r2SCAN+U run on Mn₂K₃Si₂O₈ in P4̄ finished: total magnetic moment per atom = 0.00 Bohr magnetons per atom